First-principles data

[r²SCAN] SnGeSiO6 (P2, No. 3) (remark: doubtful): harmonic mean of the directional hole effective masses = 2.751 m₀
[r²SCAN] Ge4SeS3 (Pm, No. 6): harmonic mean of the directional hole effective masses = 0.467 m₀
[LDA] magnesium metagermanate (I4/mcm, No. 140), under an applied pressure of 2.5 GPa (remark: doubtful): harmonic mean of the directional hole effective masses = 2.126 m₀
[BLYP] Cs2MnSnTe4 (Fddd, No. 70), under uniaxial strain of +1.2% in the [010] direction: harmonic mean of the directional hole effective masses = 0.327 m₀, largest single-site spin moment (m_max) = 4.564 μ_B, strain energy per atom = 0.240 meV per atom, uniaxial normal stress (compression negative) = 0.134 GPa
[r²SCAN] Ga8SnGeO16 (P-1, No. 2), (010) biaxial strain, ε∥ = -3%, ε⊥ = 0 (remark: doubtful): harmonic mean of the directional hole effective masses = 3.083 m₀
[PBE] Hf3TiO8 (Immm, No. 71), (001)-plane biaxial strain: +2.25%: harmonic mean of the directional hole effective masses = 1.980 m₀
[PBEsol] NaReO4 (I41/amd): harmonic mean of the directional hole effective masses = 2.845 m₀, elastic constant C11 = 39.59 GPa, elastic constant C12 = 8.29 GPa, elastic constant C13 = 30.57 GPa, elastic constant C33 = 46.70 GPa
[PBEsol] Ga3AsP2O12 (C2, No. 5), (001)-plane biaxial strain: -1.6% (remark: doubtful): harmonic mean of the directional hole effective masses = 3.341 m₀
[PBEsol] cesium lithium chromate (F-43m, No. 216), (111)-plane biaxial strain: +3% (remark: doubtful): harmonic mean of the directional hole effective masses = 2.625 m₀
[PBEsol] Mg2GeSiO6 (R3): harmonic mean of the directional hole effective masses = 2.112 m₀
[RPBE] LiNaCo2O4 (C2/m, No. 12) (remark: doubtful): harmonic mean of the directional hole effective masses = 4.667 m₀
[PBE] Al2AsP (P21/m, No. 11), cell parameters taken from Ga2AsP: harmonic mean of the directional hole effective masses = 0.262 m₀
[PBE+D3(BJ)] BiTaF8 (Cmmm), at 1.5 GPa (remark: doubtful): harmonic mean of the directional hole effective masses = 1.246 m₀
[LDA] CdZn4S5 (R3m, No. 160): harmonic mean of the directional hole effective masses = 0.522 m₀
[PBE] Ba3HfF10 (Pmmm, No. 47) (remark: doubtful): harmonic mean of the directional hole effective masses = 2.485 m₀
[PBE+D3(BJ)] HfPtS4 (P2/m, No. 10), under uniaxial strain of -1.6% in the [001] direction: harmonic mean of the directional hole effective masses = 0.537 m₀, strain energy per atom = 1.565 meV per atom, uniaxial normal stress (compression negative) = -1.480 GPa
[PBE] Os4GeSi3 (R3): harmonic mean of the directional hole effective masses = 1.050 m₀
[PBE] NaLiBa2As2 (P-62m), +3% biaxial strain in the (10-10) plane, other dimensions held: harmonic mean of the directional hole effective masses = 0.263 m₀, strain energy per atom = 11.48 meV per atom, average in-plane stress (tensile positive) = 1.973 GPa
[PBE] Ca2PI (R-3m, No. 166), under uniaxial strain of +2.4% in the [11-20] direction: harmonic mean of the directional hole effective masses = 0.703 m₀, strain energy per atom = 3.174 meV per atom, uniaxial normal stress (compression negative) = 1.427 GPa
[PBEsol] ScBi2GaO6 (R3, No. 146), cell parameters taken from ScBi2AlO6 (remark: doubtful): harmonic mean of the directional hole effective masses = 3.468 m₀
[revPBE] RbCaI3 (Pnma, No. 62): harmonic mean of the directional hole effective masses = 0.776 m₀
[r²SCAN] Dion–Jacobson layered perovskite CsLaNb2O7: harmonic mean of the directional hole effective masses = 1.553 m₀
[PBE+D4] Cd3ZnTe2Se2 (Pm, No. 6), (001)-plane biaxial strain: -2.25%: harmonic mean of the directional hole effective masses = 0.163 m₀
[PBE] Ga3ScO6 (Cm, No. 8), (001)-plane biaxial strain: -3.6%: harmonic mean of the directional hole effective masses = 3.201 m₀, strain energy per atom = 26.63 meV per atom, average in-plane stress (tensile positive) = -10.07 GPa
[LDA] ScGa2AlS6 (R3, No. 146): harmonic mean of the directional hole effective masses = 0.963 m₀
[PBEsol] Ge3SSeTe (P3m1, No. 156): harmonic mean of the directional hole effective masses = 0.135 m₀, G_VRH = 29.14 GPa, VRH Young's modulus = 72.82 GPa, elastic constant C11 = 115.2 GPa, elastic constant C12 = 26.72 GPa
[mBJ] SnSiO3 (Amm2): harmonic mean of the directional hole effective masses = 1.242 m₀
[PBE] Sn3Se4S2, two-dimensional structure: harmonic mean of the directional hole effective masses = 0.440 m₀
[PBE] LiPSe2 (Cm, No. 8) (remark: doubtful): harmonic mean of the directional hole effective masses = 0.064 m₀
[r²SCAN] Sr2ZrSnO6 (I4/m, No. 87) (remark: doubtful): harmonic mean of the directional hole effective masses = 2.381 m₀
[PBEsol] Li3NbS4 (P-43m): harmonic mean of the directional hole effective masses = 1.997 m₀
[PBEsol] Al4SbAs3 (P-43m, No. 215): harmonic mean of the directional hole effective masses = 0.197 m₀, G_VRH = 36.05 GPa, VRH Young's modulus = 91.61 GPa, elastic constant C11 = 99.48 GPa, elastic constant C12 = 50.09 GPa